Calculated properties

MgHf4Ir5 [P4/mmm]
functional: DFT (r2SCAN)
hyperbolic spectral bandwidth Δ(ħω): 0.27 eV
avg. Im ε_inter for λ from 800 to 2500 nm: 26

rhombohedral CuH5Li4 [R-3m]
functional: DFT (r2SCAN)
zz component of the Cu electric-field-gradient tensor in its principal axis system: 1.82 ×10²¹ V/m²
electric field gradient asymmetry η at the copper nucleus: 0.00
magnitude of CQ(Cu): 9.67 MHz
highest nuclear quadrupole resonance frequency of copper: 4.84 MHz

trigonal O6SrTaU [P-31c]
functional: r2SCAN+U
magnitude of the U spin magnetic moment with spin-orbit coupling: 0.83 Bohr magnetons
net spin magnetic moment including spin–orbit interaction: 0.93 μB per formula unit

monoclinic Cs5F3H2 [C2/m]
functional: hybrid DFT (HSE06)
calculated direct band gap: 4.49 eV
calculated band gap with SOC: 4.29 eV

tetragonal BiIn4Sn4 [I4/mmm]
functional: DFT (r2SCAN)
ρλ figure of merit along the worst transport axis: 10.7 ×10⁻¹⁶ Ω m²

tetragonal LaMgSr2 [P4mm]
functional: DFT (r2SCAN)
zz component of the La electric-field-gradient tensor in its principal axis system: 3.84 ×10²¹ V/m²
electric field gradient asymmetry η at the lanthanum nucleus: 0.00
magnitude of CQ(La): 19.1 MHz
highest nuclear quadrupole resonance frequency of lanthanum: 4.10 MHz
zz component of the Mg electric-field-gradient tensor in its principal axis system: 0.33 ×10²¹ V/m²
electric field gradient asymmetry η at the magnesium nucleus: 0.00

tetragonal Fe2V3W [P4/mmm]
functional: DFT (r2SCAN)
plasma frequency ωp: 5.05 eV
square root of the mean-square Fermi velocity: 4.28 ×10⁵ m/s
electrical resistivity times electron MFP: 8.89 ×10⁻¹⁶ Ω m²
lowest plasma frequency ωp: 5.04 eV
maximum plasma frequency: 5.06 eV
ρ0λ along the best axis: 8.89 ×10⁻¹⁶ Ω m²

La2Ag5Zn5 [Pmmm]
functional: DFT (r2SCAN)
ε2^inter(0.5 eV): 88
ε2^inter(0.75 eV): 64
ε2^inter(1 eV): 41
ε2^inter(1.25 eV): 29
ε2^inter(1.5 eV): 21
ε2^inter(2 eV): 13

monoclinic Ag5Au2Zn5 [C2/m]
functional: DFT (r2SCAN)
real part ε1 of the complex permittivity for 633 nm light: -17
ε2 at 633 nm: 7.4

trigonal CaGa2Pt2Sc [P-3m1]
functional: DFT (r2SCAN)
ΔHf: -1.05 eV atom⁻¹

orthorhombic AlBa2Sn2 [Ibam]
functional: DFT (r2SCAN)
reflectivity (450 nm): 40 %
reflectivity (550 nm): 40 %
reflectivity (633 nm): 40 %
reflectivity (650 nm): 40 %

orthorhombic Cs6Po2Se [Immm]
functional: r2SCAN+rVV10
number of electrons in occupied 5p states per Cs atom: 6.0
DOS-weighted average of E − E_VBM over occupied Cs 5p states: -8.66 eV
number of electrons in occupied 6p states per Po atom: 5.3
DOS-weighted average of E − E_VBM over occupied Po 6p states: -0.27 eV
number of electrons in occupied 4p states per Se atom: 5.4
DOS-weighted average of E − E_VBM over occupied Se 4p states: -0.42 eV